Calculated properties

[HSE06 ΔSCF] SiO₂/Si(001) at 1.5% biaxial tensile strain, Si atom (bonded to 2 O at 1.68 to 1.86 Å and 2 Si at 2.38 Å; 4.7 Å from the defect's centre; 2.2 Å into the Si from the interface) at a Si vacancy (charge +2; 2.1 Å into the Si from the interface) in a stack (remark: atoms' shifts narrowly missed their lab check; one small model of the interface; atoms move off their sites; the frozen core made Si's shifts 12% too large in test molecules): defect-induced shift in the Si 2p binding energy of the same atom = 2.18 eV